1. (100) Ta5Nb4Ni28 surface (C2/m, #12), spin polarization neglected: r²SCAN E_surf 2.94 J m⁻²
2. (10-14) CaYPS surface (R3m, #160): r²SCAN+rVV10 E_surf 0.79 J m⁻²
3. (310) Sc3Os4Sn surface (Im-3m, #229): r²SCAN E_surf 2.06 J m⁻²
4. (101) Cd2AsI surface (I-42d, #122): r²SCAN+rVV10 (remark: perhaps lowered by a distortion) E_surf 0.44 J m⁻²
5. (01-12) SiC surface (P-3m1, #164): r²SCAN E_surf 3.36 J m⁻²; vs expt.: SiC (hexagonal, P63mc): mean surface energy 3 J/m²
6. (101) chalcopyrite CuInTe2 surface: r²SCAN+rVV10 E_surf 0.53 J m⁻²
7. Zr2P4O13S (C2), (100) surface: r²SCAN+rVV10 E_surf 1.08 J m⁻²
8. Y2ZrN3 (P-3m1), (10-13) surface: r²SCAN E_surf 1.62 J m⁻²
9. (021) BaNiO3 surface (Pnma, #62), spin polarization neglected: r²SCAN E_surf 0.86 J m⁻²
10. (010) Li2Zn2InGa5As8 surface (Pmm2, #25): PBEsol E_surf 0.64 J m⁻²
11. NaW(O2)F5 (Fmm2), (110) surface: r²SCAN+U+rVV10 (remark: perhaps lowered by a distortion) E_surf 0.17 J m⁻²
12. (010) Cu4AlSi surface (P21/m, #11): r²SCAN E_surf 1.04 J m⁻²
13. (011) Y8CoAl7W8O48 surface (P1, #1), spin polarization neglected: r²SCAN+rVV10 (remark: may be polar) E_surf 1.80 J m⁻²
14. Rb2BrCl5 (Pmc21), (120) surface: r²SCAN+rVV10 E_surf 0.24 J m⁻²
15. (110) Nb2B surface (P42/mnm, #136): r²SCAN E_surf 2.61 J m⁻²
16. YZnGa (P63mc), (20-23) surface: r²SCAN E_surf 1.45 J m⁻²
17. Zr6WRe2 (Cmcm), (021) surface: r²SCAN E_surf 1.84 J m⁻²
18. LiThSb2 (P4/nmm), (001) surface: r²SCAN+rVV10 E_surf 0.99 J m⁻²
19. (010) gamma-Y2Si2O7 surface (P21/c, #14): r²SCAN E_surf 1.18 J m⁻²
20. (100) Ga2Al3P3Se3 surface (Pmc21, #26): r²SCAN E_surf 0.55 J m⁻²
21. Hg3BeS4 (I-42m), (110) surface: r²SCAN E_surf 0.33 J m⁻²
22. Sr3WO6 (P21/c), (110) surface: r²SCAN E_surf 0.99 J m⁻²
23. Sr3LaAgMn2O9 (P3), (10-10) surface: r²SCAN+U (remark: may be polar) E_surf 1.32 J m⁻²
24. InGaTeO6 (P312), (11-22) surface: r²SCAN E_surf 1.36 J m⁻²
25. FeNiSb6 (Pn-3), (100) surface, no spin: r²SCAN E_surf 0.82 J m⁻²
26. NaGa3N3H (P3m1), (01-11) surface: r²SCAN (remark: perhaps lowered by a distortion) E_surf 1.57 J m⁻²
27. (11-20) MgZn4Se5 surface (P3m1, #156): r²SCAN E_surf 0.38 J m⁻²
28. (0001) 2H-WSe2 surface: r²SCAN+rVV10 E_surf 0.17 J m⁻²
29. (331) Ni2BeSi surface (Fm-3m, #225), spin polarization neglected: r²SCAN E_surf 1.91 J m⁻²
30. (103) Os4AlSi3 surface (P4/mmm, #123): PBEsol E_surf 2.48 J m⁻²
31. (10-12) Pt6SbAsTe2 surface (P-6m2, #187): r²SCAN+D4 E_surf 0.88 J m⁻²
32. (10-13) AgCl surface (P63/mmc, #194): r²SCAN E_surf 0.17 J m⁻²